At the r2SCAN meta-GGA level, a (112̄0)-oriented surface of hexagonal Ti₃Cd₂O₈ in P6₃mc shows a surface energy of 0.86 J/m2.